Calculated properties

Calculations on aluminium monoxycarbide [R-3m] (under biaxial strain of +1% in the (11-20) plane) with M06 yield a computed minimum direct band gap of 2.527 eV. Calculations on Pb3MgSnTe5 [R3m] with PBEsol0 yield a computed minimum direct band gap of 1.357 eV. Calculations on AsPO4 [Cmcm] with QSGW yield a computed minimum direct band gap of 7.620 eV. Calculations on pyrite-type platinum dinitride with GW (G0W0@r²SCAN) yield a computed minimum direct band gap of 2.479 eV.